Simulation summary

- BaPd₆TiSe₂S₆ (space group R3̄): r²SCAN ρ 6.34 g cm⁻³, signed distance to the hull of all other phases (positive above) 78 meV per atom, cohesive energy 4.19 eV/atom, DOS(E_F) 0.54 per eV per atom